{"formula": "Na3PN2O6", "sg": "Imm2", "xc": "PBE+D3(BJ)", "excess enthalpy over a mechanical mixture of Imm2 NaNO2 and Imm2 NaPO2 [meV/atom]": 10.04}